Calculations on ullmannite-type IrSbS with HSE06 yield a calculated smallest direct gap of 2.352 eV.

Calculations on a tin dopant on a scandium site (SnSc) (site 2 of 2) in scandium(III) sulfide [Fddd, #70] (site fraction 1/16) with HSE06 yield a calculated largest gap near EF of 0.936 eV and a calculated energy gap between occupied and unoccupied states of 0.000 eV. In experiments on undoped Sc2S3 (Fddd), the band gap is 2.8 eV.

With r2SCAN+D3(BJ), we obtain for a 2D slab of uranyl fluoride [R-3m, #166] (3 ML) a cleavage energy Ecl of 0.21 J m-2.

Calculations on a (100)-oriented film of LaAu3Al3 (roughly 9 angstroms thick, using the ordered phase's crystallographic axes) with PBEsol yield a DOS near EF (about ±0.2 eV) of 0.466 states/eV per atom.

Calculations on the neutral ruthenium vacancy (VRu) in LiSr3Ru2O9 [P-3, #147] (45 atoms per supercell) with r2SCAN yield a DOS near EF (about ±0.4 eV) of 0.522 states/eV per atom.

With r2SCAN, we obtain for the neutral silicon vacancy (VSi) (site 1 of 7) in Ge2Si7C [R3m, #160] (relative to the pure elements, supercell of 30 atoms) a formation energy of 2.45 eV.

Calculations on a tin dopant on an indium site (SnIn) in Li2InGaS4 [I-4, #82] (site fraction 1/4) with r2SCAN+D3(BJ)-ATM yield a substitution energy E_sub of 1.78 eV.

Calculations on a lithium dopant on an indium site (LiIn) in cubic indium nitride (site fraction 1/27) with r2SCAN+rVV10 yield a substitution energy E_sub of 3.01 eV.

Calculations on a hafnium dopant on a zirconium site (HfZr) (site 1 of 3) in Zr10Si7 [P-31m, #162] (site fraction 1/30) with SOGGA yield a DOS near EF (about ±0.4 eV) of 0.621 states/eV per atom.

With PBEsol, we obtain for neutral interstitial zirconium (Zr_i) in ZrRhAl2 [P4/mmm, #123] (relative to the pure elements, supercell of 32 atoms) a formation energy of 4.65 eV.

Calculations on Cs2Zn3S4 [Ibam, #72] with HSE06 yield a calculated largest gap near EF of 3.909 eV and a calculated energy gap between occupied and unoccupied states of 3.909 eV.

With r2SCAN, we obtain for KCaClBr2 [Cmcm, #63] an a of 4.252 Å, a b lattice parameter of 14.09 Å and a c-axis length of 10.23 Å.

With TASK, we obtain for Pt substituting for In in In2Si2O7 [Fd-3m] (1 in 8) a net spin magnetic moment per cell of 1 Bohr magnetons and a maximum local spin moment of 0.649 Bohr magnetons.

Calculations on a neutral carbon interstitial (C_i) in TiNb2WAl12 [Cmm2, #35] (relative to the pure elements, supercell of 48 atoms) with HSE06 (remark: doubtful: it includes the strain energy of another functional's geometry) yield a formation energy of 1.52 eV.

Calculations on Hf3TaNi2 [Fmm2, #42] with SevenNet-l3i5 (machine-learned potential) (remark: without LO-TO splitting) yield a top zone-centre optical mode of 238 cm-1.

Calculations on neutral interstitial rubidium (Rb_i) in Rb2GeAs2 [Ibam, #72] (relative to the pure elements, supercell of 30 atoms) with AM05 (remark: doubtful: it includes the strain energy of another functional's geometry) yield a formation energy of 0.98 eV.